We ran r²SCAN on the (100) KOH surface in P21/c, monoclinic (H termination above O) and found that its surface energy σ is 0.13 J m⁻².
We ran r²SCAN on the (100) LaPdIn4 surface in Cmcm, orthorhombic (LaPdIn4 termination above LaPdIn4) and found that its vacuum work function is 3.97 eV.
When the (10-1) Ca2CoSbO6 surface in P21/c, monoclinic (2 O termination above O) is calculated with r²SCAN+U, the ESS − EV (filled surface states) is 0.24 eV, the E_CBM − ESS (lowest unoccupied surface state) is 0.25 eV and the isotropic part of the surface stress tensor (positive for tension) is 2.1 N/m.
When a statistically disordered mixed crystal of SnSeTe (37.5% Te) in Pnma, orthorhombic is calculated with r²SCAN+rVV10, the mean atomic volume is 29.2 Å3/atom.